Calculated properties

We ran HSE06+D3 on Cs4Li3MgSbTe3 (space group P4/nmm) and found that its formation energy per atom is -1.13 eV/atom.
We ran r2SCAN on interstitial H in Zr5In7Ga5Sn3 (space group F222) and found that its H binding energy (one added atom) is -0.81 eV, its effective volume of one added hydrogen atom is 3.8 Å^3 and its Δμ_tot of the cell upon incorporation of a single H atom is 0.00 μB.
When the (110) surface of TiTaN2 (space group P4/mmm) is calculated with r2SCAN, the surface energy per unit area is 1.34 J m⁻².
When Y9Hf2N13 (space group P4/mmm) is calculated with r2SCAN, the calculated band gap is 0.00 eV.
When (VO)2(SO4)2·H2O (space group P-1) is calculated with r2SCAN+U+rVV10, the calculated E_g (direct) is 2.09 eV.
When ZnSnSiO5 (space group P2_1/m) is calculated with HSE06, the formation energy per atom is -2.07 eV/atom.
We ran r2SCAN on TaWB2 (space group Amm2) and found that its total magnetic moment per atom is 0.00 μB/atom.
We ran r2SCAN+U ΔSCF, scaled to measurement on LiSrAlN2 (space group P2_1/c) and found that its predicted lowest Ce³⁺ 4f → 5d excitation energy is 2.02 eV.